Si(111), with one H on each top Si atom, etch step (*Si)SiI3 + H2O(g) → *SiH + SiI3(OH)(g) (H2O breaking the last Si-Si back bond), 1.15 nm² cell
functional: rev-vdW-DF2//r2SCAN+rVV10
remark: not checked against measurements
pre-reaction adsorption energy (negative = favorable): -0.21 eV
E(separated products) − E(separated reactants): -0.31 eV
reaction energy ΔEr (free reactants to adsorbed products, desorption excluded): -0.73 eV
E_des of the gaseous product: 0.43 eV

α-quartz SiO2(0001) slab at a geminal hydroxyl coverage of 9.7 OH/nm², etch step (*O)SiF3 + NH3(g) → *OH + SiF3(NH2)(g) (NH3 breaking the last Si-O back bond; once the site has reacted with 1 HF), 1.44 nm² cell
functional: RPBE//r2SCAN+rVV10
remark: not checked against measurements
pre-reaction adsorption energy (negative = favorable): -0.51 eV
E(separated products) − E(separated reactants): 0.02 eV
ΔE on going from isolated reactants to isolated products at the preferred site among those tested: -0.35 eV
reaction energy ΔEr (free reactants to adsorbed products, desorption excluded): -0.21 eV